Simulation summary

Q: What does r²SCAN give for Ti3AlN (space group Cmcm)?
A: The density is 4.44 g/cc, the ΔE vs. competing phases is -30 meV atom⁻¹, the cohesive energy (E_coh) is 5.57 eV/atom and the N(E_F) is 0.55 per eV per atom.

Q: What does r²SCAN give for AlVN2 (space group P63/mmc)?
A: The density is 5.30 g/cc, the ΔE vs. competing phases is 127 meV atom⁻¹ and the cohesive energy (E_coh) is 5.83 eV/atom.

Q: What does PBE give for RbFe2S3 (space group Cmcm)?
A: The net spin moment is 0.00 Bohr magnetons per atom.

Task: estimate the r²SCAN result for V2GaB (space group Cmcm).
Answer: volume 11.5 A^3/atom